Computed values

With DFT-r2SCAN, we obtain for Er2Ti2O5S2 (space group I4/mmm, No. 139) an EFG tensor eigenvalue Vzz for Ti of 2.89 ×10²¹ V/m², a Ti-site field-gradient asymmetry parameter of 0.00, a magnitude of the Ti quadrupole coupling constant of 17.3 MHz, a maximum titanium nuclear quadrupole resonance (NQR) frequency of 3.70 MHz, an EFG tensor eigenvalue Vzz for S of 0.63 ×10²¹ V/m² and a S-site field-gradient asymmetry parameter of 0.00. With DFT-r2SCAN, we obtain for BaSn4 (space group I4/mmm, No. 139) an ωp of 5.68 eV, an rms band velocity at the Fermi level of 9.73 ×10⁵ m/s, an interconnect figure of merit ρλ of 15.6 ×10⁻¹⁶ Ω m², a lowest Drude plasma frequency of 1.81 eV, a plasma frequency along the direction where it is highest of 6.83 eV and a ρλ product along the best axis of 11.0 ×10⁻¹⁶ Ω m². With r2SCAN+U, we obtain for LaCoRuO6 (space group P312) an optical dielectric constant (real part, 633 nm) of 6.2 and an imaginary permittivity ε″ at 633 nm of 8.7. With DFT-r2SCAN, we obtain for Ni2InP (space group Pmmn, No. 59) a mean Bader effective charge QB of Ni of -0.06 e, a mean Bader effective charge QB of In of 0.48 e and a mean Bader effective charge QB of P of -0.37 e. Calculations on AlSiPS (space group P3m1, No. 156) with r2SCAN+rVV10 yield an effective mass of electrons in the (001) plane of 0.63 m_0 and an effective electron mass in the c direction of 0.47 m_0. With DFT-r2SCAN, we obtain for Pt5Zn (space group C2/m, No. 12) a V/N of 15.0 A^3/atom. With DFT-r2SCAN, we obtain for CaAl6 (space group P4/nbm, No. 125) an EFG tensor eigenvalue Vzz for Ca of 0.14 ×10²¹ V/m², a Ca-site field-gradient asymmetry parameter of 0.00, a magnitude of the Ca quadrupole coupling constant of 0.133 MHz and a maximum calcium nuclear quadrupole resonance (NQR) frequency of 0.029 MHz. With DFT-r2SCAN, we obtain for AgMo2SbO8 (space group I-4, No. 82) a splitting of the top two valence bands of 0.10 eV.